C4H13Cl2N5O2 (C2/c) by r2SCAN+SOC -> VB spin splitting 0.00 meV, valence-band spin-splitting constant 0.00 eV Å, conduction-electron spin splitting 0.00 meV, k-linear conduction-band spin-splitting coefficient 0.00 eV Å
Ca2SnO4 (Pccn) by r2SCAN+SOC -> VB spin splitting 0.00 meV, valence-band spin-splitting constant 0.00 eV Å, conduction-electron spin splitting 0.00 meV, k-linear conduction-band spin-splitting coefficient 0.00 eV Å
Pt2Pb4Sb2O13 (Imm2) by r2SCAN+SOC -> VB spin splitting 0.00 meV, conduction-electron spin splitting 0.00 meV
TlLi2AsS4 (I-42m) by r2SCAN+SOC -> VB spin splitting 17 meV, conduction-electron spin splitting 0.00 meV
GaGeI3 (Cmcm) by r2SCAN+SOC -> VB spin splitting 0.00 meV, valence-band spin-splitting constant 0.00 eV Å, conduction-electron spin splitting 0.00 meV, k-linear conduction-band spin-splitting coefficient 0.00 eV Å
La4N2Se3 (C2/m) by r2SCAN+SOC -> VB spin splitting 0.00 meV, valence-band spin-splitting constant 0.00 eV Å, conduction-electron spin splitting 0.00 meV, k-linear conduction-band spin-splitting coefficient 0.00 eV Å
W2Rb2O7 (P21/c) by r2SCAN+SOC -> VB spin splitting 0.00 meV, valence-band spin-splitting constant 0.00 eV Å, conduction-electron spin splitting 0.00 meV, k-linear conduction-band spin-splitting coefficient 0.00 eV Å
PtSbAs (P213) by r2SCAN+SOC -> VB spin splitting 81 meV, conduction-electron spin splitting 6 meV